Calculated properties

CsCl-type potassium bromide was studied in r²SCAN+rVV10, where its electron density of states mass equals 0.34 m_e, its effective density of conduction states at 300 K equals 5e+18 per cm³, its distance to the next conduction band equals 1.35 eV, its hole mass equals 1.1 m_e, its hole density of states mass equals 3.8 m_e and its effective density of valence states at 300 K equals 1.8e+20 per cm³.

CaAg4Au8 in I4/mmm was studied in DFT-r2SCAN, where its theoretical band gap equals 0.0 eV.

Within r²SCAN+rVV10, C8H8O4F2 in P-1 is found to have an electrons per atom (filled shells, C 2p) of 2.5, a band centre from the valence band top (filled shells, C 2p) of -5.35 eV, an electrons per atom (filled shells, H 1s) of 0.7, a band centre from the valence band top (filled shells, H 1s) of -5.36 eV, an electrons per atom (filled shells, O 2p) of 4.4 and a band centre from the valence band top (filled shells, O 2p) of -3.86 eV.

Zr4MoPt in F-43m was studied in DFT-r2SCAN, where its states at Fermi level with spin-orbit coupling equals 0.73 per eV per atom.

Within DFT-HSE06, Tl2AgCuF8 in P-1 is found to have a theoretical band gap of 0.0 eV.

Within DFT-r2SCAN, Ba3ScRu2O9 in P-3m1, no. 164 is found to have a mean Bader charge (Ba) of 1.58 e, a mean Bader charge (Sc) of 2.07 e, a mean Bader charge (Ru) of 1.96 e and a mean Bader charge (O) of -1.19 e.

Within DFT-r2SCAN, Zn7Ga5 in C2/m, no. 12 is found to have an elastic constant (C44) of 9.9 GPa, an elastic constant (C55) of 29.3 GPa, an elastic constant (C66) of 12.3 GPa, an elastic constant (C15) of 3.4 GPa, an elastic constant (C25) of -1.0 GPa and an elastic constant (C35) of 1.9 GPa.

CaAg7F12 in Immm was studied in DFT-r2SCAN, where its formation energy equals -1.6 eV per atom.

TbUSe4 in C2/m, no. 12 was studied in DFT-HSE06 (remark: 4f levels left out), where its theoretical least direct gap equals 1.74 eV.

Within r²SCAN+rVV10, RbCuTiTe2Se in P21/m, no. 11 is found to have a field gradient Vzz (Se) of -5.28 ×10²¹ V/m² and a field gradient's asymmetry (Se) of 0.21.

Within DFT-r2SCAN, Sr2Cu2Ga in Immm, no. 71 is found to have an interband ε2 (3 eV) of 5.1 and an interband ε2 (5 eV) of 4.1.

NdNi2Al3 in P6/mmm, no. 191 was studied in DFT-r2SCAN, where its mean Bader basin volume (Nd) equals 19.4 Å³, its mean Bader basin volume (Ni) equals 21.0 Å³ and its mean Bader basin volume (Al) equals 12.2 Å³.

Within DFT-r2SCAN, L10 MnPd in P4/mmm is found to have a states at the Fermi level of 0.11 per eV per atom.

La12Cr5C15 in P-62m was studied in DFT-r2SCAN, where its log moment slope with log volume equals 3.60 and its hydrostatic bulk modulus equals 100 GPa.

Cs3GaSe3 in C2/m, no. 12 was studied in r²SCAN+rVV10, where its formation energy equals -1.3 eV per atom.

Within DFT-r2SCAN, V5Ge2B in I4/mcm, no. 140 is found to have a theoretical band gap of 0.0 eV.